At the DFT (r2SCAN) level, calcium-titanium-lanthanum metallic glass (64 at.% Ca, 26 at.% Ti and 10 at.% La) (remark: a learned potential made the glass) shows a mass density of 2.397 g/cm^3, an average CN of 12.1, an avg. bond length of 3.669 Å and a formation energy per atom of 0.215 eV per atom.

At the r2SCAN with HSE06's shift level, amorphous tin-germanium-antimony-tellurium (5 at.% Sn, 50 at.% Ge, 10 at.% Sb and 35 at.% Te) (remark: a learned potential made the glass; this method failed a lab check: Tauc gap, between like materials) shows a calculated optical band gap (Tauc) of 0.278 eV.